Computed values

## 2H-CuGaO2 (space group P63/mmc)
RPA@r²SCAN results
energy difference ΔE with respect to the R3̄m phase: 6.95 meV atom⁻¹

## CaMgS₂ (space group Cmcm, #63)
GGA-PBEsol results
energy difference ΔE with respect to the R3̄m phase: 76.52 meV atom⁻¹

## SiP (space group R3m, #160)
rev-vdW-DF2 results
energy difference ΔE with respect to the R3̄m phase: -1.95 meV atom⁻¹

## Y2C (space group P63/mmc)
HISS results
remark: doubtful: it includes the strain energy of another functional's geometry
energy difference ΔE with respect to the R3̄m phase: 40.83 meV atom⁻¹

## Mg₂SSe (space group P3m1, #156)
RPA@r²SCAN results
energy difference ΔE with respect to the R3̄m phase: 16.74 meV atom⁻¹

## Ba₂STe (space group R3m, #160)
MS0 results
energy difference ΔE with respect to the R3̄m phase: 57.92 meV atom⁻¹

## MgHfN₂ (space group Pnma, #62)
GGA-PBEsol results
energy difference ΔE with respect to the R3̄m phase: 69.67 meV atom⁻¹

## Ca2SeTe (space group P4/mmm)
AM05 results
remark: doubtful: it includes the strain energy of another functional's geometry
energy difference ΔE with respect to the R3̄m phase: 26.81 meV atom⁻¹

## CaMgSe2 (space group P4/mmm)
WC results
remark: doubtful: it includes the strain energy of another functional's geometry
energy difference ΔE with respect to the R3̄m phase: 37.40 meV atom⁻¹

## MgCdO₂ (space group I4̄2d, #122)
HSE results
remark: doubtful: it includes the strain energy of another functional's geometry
energy difference ΔE with respect to the R3̄m phase: 13.00 meV atom⁻¹

## BSe (space group P3̄m1, #164)
RPA@r²SCAN results
energy difference ΔE with respect to the R3̄m phase: 6.02 meV atom⁻¹

## ScAuS₂ (space group P3m1, #156)
r²SCAN results
energy difference ΔE with respect to the R3̄m phase: 160.3 meV atom⁻¹

## Bi₂Te₃ (space group C2/m, #12)
r²SCAN+rVV10 results
remark: doubtful: it includes the strain energy of another functional's geometry
energy difference ΔE with respect to the R3̄m phase: 70.51 meV atom⁻¹

## InS (space group Fm3̄m, #225)
MS-B86bl results
remark: doubtful: it includes the strain energy of another functional's geometry
energy difference ΔE with respect to the R3̄m phase: 188.4 meV atom⁻¹